Computed values

We ran LC-ωPBE-D3(BJ)/SMD//B3LYP-D4 on the aqueous cleavage of the Ti-N bond of Ti(OH)3-NHTi(OH)3 (a cluster model of the oxidised surface of a nitride of Ti) by HCl (3 further explicit waters, etchant at 1 mol/L, its parts already together, a path on which the metal first binds the new group) (remark: this method missed its lab check; rough, as its top isn't a saddle; the metal has fewer neighbors than in many solids, so may react far more easily than its film; the metal may hold too few waters; ωB97M-V's barriers on metals are below measured ones; forms with a further bridge, which can be much lower, were left out) and found that its Gibbs free energy barrier at 25 °C (largest rise from the reactants or any preceding minimum) is 26.6 kJ/mol and its log10 of the per-bond transition state theory rate in s⁻¹ at 25 °C with 1 M preformed etchant complex is 8.1.

We ran rev-vdW-DF2//r2SCAN+rVV10 on the ligand transfer F* + SiCl(CH3)3 → Cl* + SiF(CH3)3, which hands Cl to a top Mg atom (originally bonded to 5 F) on (110) facet of MgF2 (in-plane supercell area: 1.58 nm2) (remark: not checked against measurements) and found that its ΔE_min of the bound states found relative to the separated reactants is -1.15 eV.

We ran HISS on H interstitial near the o-HfO2(100)/a-Al2O3 interface (6.3 Å deep on the o-HfO2 side of interface 2, +1 charge state bonded to 1 O, -1 charge state bonded to 2 Hf) (remark: one site in one model; its depth differs with its charge; the same calculation in HSE06 missed its lab check) and found that its trap level E_t(+1/-1) referenced to E_V of orthorhombic HfO2 is 4.68 eV.

We ran rev-vdW-DF2 on CH3CHI adsorbed on Ru(0001) in the presence of 1.3 preadsorbed ethylbenzene molecules per nm² (1.59 nm² cell, PhEt: ethylbenzene) (remark: an adsorbed state may be short-lived) and found that its total net Bader charge summed over the adsorbate atoms is -0.11 e, its adsorption-induced work function change is 0.01 eV and its highest adsorbate normal-mode frequency (harmonic approximation) is 3025 1/cm.

We ran DD-PBE0 on HSE06 geometries on La_Zr-W_Hf in HfO4Zr (Pc) (polar orthorhombic phase, Hf and Zr in alternate (001) planes, charge 0, spin 1/2, about C1 symmetry, nucleus: W with 7 O at 1.85 to 2.28 Å, part of the defect and with the most spin) (remark: transition-metal guests' couplings missed their lab check; much of the isotropic part may be the PAW potential's error; the PAW potential made test molecules' isotropic parts too large; the orbital term is left out, and may be large; the isotropic part lacks core polarization) and found that its tungsten-183 isotropic HFCC is -195 MHz.

We ran r2SCAN molecular dynamics on one impact of a neutral 25 eV Ar atom on rearranged form of amorphous Al2O3 with F (incident along the normal, on a line that passes 0.41 Å from Al 1.6 Å below the top and 1.94 Å from O 0.8 Å below the top, slab at 0 K, depths below the host's highest atom, negative above it) (remark: one trajectory, not a mean; a learned potential made the glass) and found that its nearest-neighbor distance d_NN of the projectile at 55.7 fs is 2.65 Å, its nearest-neighbor distance d_NN of the projectile at 80.2 fs is 2.87 Å, its nearest-neighbor distance d_NN of the projectile at 103.1 fs is 2.96 Å, its nearest-neighbor distance d_NN of the projectile at 126.6 fs is 3.21 Å, its nearest-neighbor distance d_NN of the projectile at 174.5 fs is 3.50 Å and its nearest-neighbor distance d_NN of the projectile at 198.5 fs is 3.71 Å.

When Ag on Zr's site in monoclinic ZrO2 (P21/c) (charge 0, spin 1/2, about C1 symmetry, nucleus: Ag with 4 O at 1.94 to 2.01 Å, part of the defect, 3.02 Å from the atom with the most spin) is calculated with DFT-HSE06 (remark: a lower, rearranged state exists), the integrated spin magnetization in the atom's Voronoi volume is 0.003 electrons and the atomic d spin population ρ_d (PAW sphere) is 0.004 electrons.

When the oxidation of Si(OH)3-H at the Si-H bond by aqueous H2O2 in the presence of HCl (alternative pathway (not the lowest found), stepwise oxidation, +3 explicit H2O, 1 M etchant preassociated) is calculated with PBE0-D3(BJ)/SMD//B3LYP-D4 (remark: this method missed its lab check), the Gibbs free energy barrier at 25 °C (largest rise from the reactants or any preceding minimum) is 95.0 kJ/mol.

We ran BEEF-vdW on rescaled rev-vdW-DF2 geometries on one iridium atom incorporated on the silicon sublattice of CoSi at 4.4 Å below the Co/Si-terminated (100) face (remark: the same calculation in rev-vdW-DF2 missed its lab check on pure metals; the clean slab may be magnetic) and found that its E_sub (Ir replacing Si, solid Ir and Si as references) is 2.52 eV.

When oxygen-deficient ferroelectric o-phase Hf0.5Zr0.5O2 (Pca2_1), uncompensated, O-site vacancy fraction 1.56% (lattice-matched to the polar phase's (111) plane under 0% biaxial strain, own minimum-energy orientation, cation disorder from a single Hf16Zr16O63 SQS) is calculated with HSE06 on r2SCAN+rVV10 geometries (remark: not checked against measurements), the computed E_gap (counting any defect levels) is 2.42 eV.

We ran ωB97X-D3(BJ) on the pre-reactive complex for the silylation reaction MoBr4 + Si2Cl6 → Mo(SiCl3)Br3 + SiBrCl3 in the gas phase (triplet state) and found that its Si-Br bond distance (bond that forms during the reaction) is 4.29 Å and its Si–Br Mayer BO (bond made in the reaction) is 0.00.

When one NO molecule in SiO2 glass of ordinary density modelled by the bond-switching method (static, min.-energy site, 1 cell, d(center–nearest atom) = 3 Å in pristine glass, min. contact d(N···O) = 2.77 Å) is calculated with r2SCAN+rVV10 (remark: the glass is a bond-switching model; the search can miss sites where the gas takes an electron or reacts), the Bader charge q_mol of the molecule is -0.02 e, the fraction of the gas-phase spin moment remaining localized on the molecule is 0.99, the internuclear distance of the molecule's bond is 1.166 Å, the maximum atomic displacement of the glass is 0.03 Å and the glass strain energy is 0.00 eV.